Simulation summary

wurtzite AlN (P63mc), vacancy of Al, charge -2, spin 1/2, about Cs symmetry, nucleus: Al with 4 N at 1.80 to 1.93 Å, 4.98 Å from the atom with the most spin, mean of 2 alike by HSE06 (remark: the isotropic part lacks core polarization) → a<sub>iso</sub>(²⁷Al) -1.03 MHz, axial hyperfine coupling constant b of ²⁷Al with A∥ = a + 2b 0.38 MHz
θ-alumina, vacancy–vacancy complex (VAl–VO), charge -2, spin 1/2, on the Al site with 4 O at a mean 1.77 Å and the O site with 3 Al at a mean 1.83 Å, about Cs symmetry, nucleus: Al with 4 O at 1.75 to 1.81 Å, 3.29 Å from the atom with the most spin by PBEsol on HSE06 geometries (remark: the isotropic part lacks core polarization) → a<sub>iso</sub>(²⁷Al) 31.2 MHz, axial hyperfine coupling constant b of ²⁷Al with A∥ = a + 2b 1.41 MHz